Computed values

PBEsol predicts that Co2AgNi5 (No. 3) (under biaxial strain of +1.5% in the (001) plane) has a net magnetic moment μ of 0.8 μB per atom.
r²SCAN predicts that Sr2LuFeO6 (No. 225) (under biaxial strain of +2% in the (001) plane) (remark: not the ground state) has a net magnetic moment μ of 0.3 μB per atom.
HSE12s predicts that Rh2CoBi (No. 139) (up-up-down magnetic order) has a net magnetic moment μ of 0.2 μB per atom.
r²SCAN predicts that VAu2 (No. 63) (-1.5% biaxial strain parallel to (001), zero out-of-plane strain) has a net magnetic moment μ of 0.0 μB per atom.
PBEsol predicts that ordered Hf0.5Ti0.5Au (No. 12) (+1.2% uniaxial deformation along [100]) has a net magnetic moment μ of 0.3 μB per atom.
PBEsol gives MnCo5P (No. 123) a net magnetic moment μ of 0.3 μB per atom.
PBEsol predicts that TiTaCo3Ir (No. 160) has a net magnetic moment μ of 0.1 μB per atom.
rev-vdW-DF2 gives hcp Ni (No. 194) (+2.25% shear deformation between [0001] and [1-100]) a net magnetic moment μ of 0.6 μB per atom. Experimentally, unstrained Ni (Fm-3m) has a saturation moment per atom of 0.6 μB (bulk).